Calculated properties

At the MACE-MPA-0 (machine-learned potential) level, tetragonal rutile tin dioxide (initial structure: Imma) shows a formation enthalpy of -1.82 eV atom⁻¹. Measurements on it find a formation enthalpy of -577.63 kJ/mol (tetragonal, 298 K). According to vdW-DF-C09, Sc2GeSb2Te7 in P-3m1, No. 164 has a formation enthalpy of -0.57 eV atom⁻¹. According to PET-OMAD-S+D3(BJ) (machine-learned potential), Bi4Te2Se in R-3m has a formation enthalpy of -0.21 eV atom⁻¹. According to GGA-PBEsol, TaNbCN in Pm, No. 6 has a formation enthalpy of -0.41 eV atom⁻¹.